First-principles data

MoN in P63/mmc, Zr substituting for Mo (site 1 of 2), 1 in 36; DFT-PBEsol; density of states within about 0.4 eV of the Fermi energy: 0.411 states/eV per atom
VTe2 in P-3m1, Ti substituting for V, 1 in 9; DFT (LDA); density of states within about 0.4 eV of the Fermi energy: 0.776 states/eV per atom; spin polarization near the Fermi level: 11.34 %; net magnetic moment of the simulation cell (spin only): 4.967 Bohr magnetons; maximum spin magnetic moment on a single atom: 0.721 Bohr magnetons
Ge8Si5C3 in Cm, P substituting for Si (site 1 of 5), 1 in 15; HISS; density of states within about 0.4 eV of the Fermi energy: 0.099 states/eV per atom
Ba<sub>3</sub>Sr<sub>2</sub>Ca in Cmmm, #65; DFT-PBEsol; density of states within about 0.4 eV of the Fermi energy: 1.405 states/eV per atom
rock-salt TiN in Fm-3m, La substituting for Ti, 1 in 27; DFT-HSE06; density of states within about 0.4 eV of the Fermi energy: 0.292 states/eV per atom
Pt<sub>2</sub>NiAgCu<sub>8</sub> in P2/m, #10; mBEEF; density of states within about 0.4 eV of the Fermi energy: 0.556 states/eV per atom
Mg<sub>3</sub>Zn<sub>8</sub>Ga in Cm, #8, neutral Zn-site vacancy (site 2 of 6), simulation box of 36 atoms; DFT (LDA); density of states within about 0.4 eV of the Fermi energy: 0.289 states/eV per atom
SnPtS<sub>2</sub>Te<sub>2</sub> in Imm2, #44, Bi-for-Te substitution (next to 2 Pt and 1 Sn), 1-in-8 replacement; DFT-r2SCAN; density of states within about 0.4 eV of the Fermi energy: 0.231 states/eV per atom